Simulation summary

Crystal, Case, Theory, Remark, Result
amorphous In-Ga-Zn oxide (In:Ga:Zn = 1:4:1), "Zn atom (neighbours O at 1.89, 1.89, 2.15 and 2.32 Å; nearest metal Ga at 2.79 Å; 4.29 Å from the defect) at an O vacancy (charge +1; the missing O was bonded to 1 In and 2 Ga; nearest metals Ga at 1.7 Å, Ga at 2.2 Å, In at 2.5 Å, Ga at 3.1 Å and Ga at 3.4 Å)", r2SCAN, a learned potential made the glass; this form is never the stable one in HSE06, net s spin on the atom (in its PAW sphere) 0.003 electrons; net p spin on the atom (in its PAW sphere) 0.001 electrons; net d spin on the atom (in its PAW sphere) 0.001 electrons
amorphous 1:1:2 indium-gallium-zinc oxide, "In atom (neighbours O at 2.08, 2.11 and 2.15 Å; nearest metal Zn at 2.70 Å; 2.45 Å from the defect) with the most spin in its sphere at an O vacancy holding one H (charge 0; as H on metal; the missing O was bonded to 1 In, 1 Ga and 2 Zn; nearest metals Ga at 1.8 Å, Zn at 2.3 Å, In at 2.5 Å, Zn at 2.5 Å and Ga at 3.4 Å)", r2SCAN, a learned potential made the glass; this form is never the stable one in HSE06, net s spin on the atom (in its PAW sphere) 0.167 electrons; net p spin on the atom (in its PAW sphere) 0.092 electrons; net d spin on the atom (in its PAW sphere) -0.002 electrons
amorphous gallium-zinc oxide (5:1 Ga:Zn), "Ga atom (neighbours O at 1.82, 1.84, 1.85 and 1.88 Å; nearest metal Ga at 3.05 Å; 4.55 Å from the defect) at an O vacancy (charge +1; the missing O was bonded to 2 Ga and 1 Zn; nearest metals Ga at 1.5 Å, Zn at 2.3 Å, Ga at 2.4 Å, Ga at 3.0 Å and Zn at 3.5 Å)", r2SCAN, a learned potential made the glass; this form is never the stable one in HSE06, net s spin on the atom (in its PAW sphere) 0.003 electrons; net p spin on the atom (in its PAW sphere) 0.004 electrons; net d spin on the atom (in its PAW sphere) 0.001 electrons
amorphous InGaZnO4, "H atom (neighbours Zn at 1.70 Å (which has 3 O), Zn at 1.73 Å (3 O); nearest O at 2.63 and 2.65 Å) with the most spin in its sphere at interstitial H (charge 0; as H on metal; nearest metals Zn at 1.7 Å, Zn at 1.7 Å, Ga at 3.1 Å, Ga at 3.2 Å and Zn at 3.4 Å)", HSE06 on r²SCAN geometries, a learned potential made the glass; the structure isn't a minimum in HSE06; this form is never the stable one in HSE06, net s spin on the atom (in its PAW sphere) 0.158 electrons